DFT results

At the DFT-PBEsol level, ordered Ge0.25Si0.75 (11-20) (R3m) (5.8 Å film, hydrogen-capped) shows an ionization energy of 4.76 eV. At the DFT-PBE level, Zr substituting for Li in LiMg7 (P-6m2) (25% Zr) shows a density of states within about 0.4 eV of the Fermi level of 0.456 states/eV per atom. At the PET-OMAD-S (machine-learned potential) level, ordered In0.5Ga0.5As0.75Sb0.25 (Cm) shows a lowest optical phonon at the zone centre (negative if imaginary) of 34.52 cm⁻¹. According to PBE+D4, the neutral B interstitial in ordered Ga0.2Al0.8 (P-1) (35-atom cell, Al-rich) (remark: doubtful: it includes the strain energy of another functional's geometry) has a formation energy of 1.07 eV. According to SCAN, GeSi5 (Imm2) (remark: doubtful: it includes the strain energy of another functional's geometry) has a formation energy of 0.01 eV per atom. At the PBE+D3(BJ) level, a sheet of YLuCl6 (C2) (1 layer) shows a cleavage energy of 0.16 J/m². At the DFT-PBEsol level, Hg1 Pt3 (111) (Pm-3m) (4.6 Å film) shows a surface energy of 1.36 J/m². At the PBE+D3(BJ) level, ordered In0.5Ga0.5Se0.75Te0.25 (Pm) shows a mean spacing of the layers of 8.267 Å. According to PBE+D3(BJ), Pt1 S2 Sn1 Te2 (P3m1) has a lattice constant a of 3.900 Å, a lattice constant c of 10.44 Å, a density of 7.643 g/cm³, a mean distance to the nearest neighbour of 2.661 Å and a mean distance from Te to its 3 nearest neighbours of 2.763 Å. At the BLYP+D3 level, a neutral Ba monovacancy (20-fold site) in orthorhombic barium orthosilicate (Pnma) (28-atom cell) shows a calculated widest gap near the Fermi level of 5.096 eV and a calculated gap between filled and empty levels of 0.000 eV. According to MACE-MPA-0 (machine-learned potential), Lu1 Nb1 O8 Ta1 Y1 (P2) has a volume of 12.4 Å³ per atom. According to DFT-PBEsol, C1 Ta1 V1 (11-20) (P3m1) (6.0 Å film) has a mean distance to the nearest neighbour of 2.011 Å, a distance between the film's outermost nuclei of 4.459 Å and a shortest distance between two atoms of 1.922 Å. According to DFT-PBEsol, Se incorporated on the P sublattice (next to 3 Ta and 3 W) in P4 Ta2 V1 W1 (P3m1) (6.25% Se) has a density of states within about 0.4 eV of the Fermi level of 0.348 states/eV per atom. According to WC, B substituting for C in Li2CSe3 (P63/mcm) (25% B) (remark: doubtful) has a density of states within about 0.4 eV of the Fermi level of 0.234 states/eV per atom. At the DFT (LDA) level, ordered Hf0.5Ti0.5N (110) (P4/mmm) (6.6 Å film) shows a density of states within about 0.2 eV of the Fermi level of 0.420 states/eV per atom. According to PBE+D3(BJ), a sheet of bulk Janus 3R-MoSSe (3 layers) has a calculated smallest direct gap of 0.566 eV.